DFT results

[r²SCAN+rVV10] bare Rh(111), etch step CHF3(g) → CHF2 (on 1 Rh) + F (on 1 Rh) (CHF3 breaking its C-F bond), 0.99 nm² cell (remark: r2SCAN+rVV10's magnetism here may be an artefact): Bader charge of the reacting Rh atom at the transition state = 0.25 e, Bader charge of the reacting C atom at the transition state = 1.45 e, Bader charge of the reacting F atom at the transition state = -0.63 e